## α-Al<sub>2</sub>O<sub>3</sub>, Ge<sub>Al</sub>-N<sub>O</sub> complex, charge +1, spin 1/2, about C1 symmetry, nucleus: O with 3 Al at 1.89 to 2.01 Å and 1 Ge at 1.96 Å, 2.69 Å from the atom with the most spin
HSE06 results
isotropic ¹⁷O hyperfine coupling a: -2.70 MHz
axial ¹⁷O hyperfine coupling b (A∥ = a + 2b): -3.66 MHz
quadrupole coupling eQVzz/h of ¹⁷O: 2.90 MHz
field-gradient asymmetry η: 0.69
net spin on the atom (in its Voronoi cell): 0.018 electrons
net p spin on the atom (in its PAW sphere): 0.016 electrons